Calculated properties

r2SCAN+rVV10 predicts that CaZrNi2As2 [P6_3/mmc] has a shear modulus of 56 GPa and a Young's modulus of 143 GPa. r2SCAN+rVV10 gives Sc2TcAg [P4/mmm] a shear modulus of 37 GPa and a Young's modulus of 100 GPa. r2SCAN meta-GGA gives InNbO4 [C2/m] a shear modulus of 46 GPa and a Young's modulus of 127 GPa. r2SCAN meta-GGA gives UCo6Ge6 [P6/mmm] a shear modulus of 89 GPa and a Young's modulus of 229 GPa. r2SCAN meta-GGA predicts that Pd4B [C2/c] has a shear modulus of 38 GPa and a Young's modulus of 107 GPa. DFT (PBEsol) gives Pb7MnZr8O24 [Pm] a shear modulus of 63 GPa and a Young's modulus of 163 GPa. r2SCAN+U+rVV10 gives Cu2MoO4(SeO3) [P2_1/c] a shear modulus of 27 GPa and a Young's modulus of 71 GPa. r2SCAN+rVV10 gives ScZr2Sb [Cmcm] a shear modulus of 43 GPa and a Young's modulus of 110 GPa.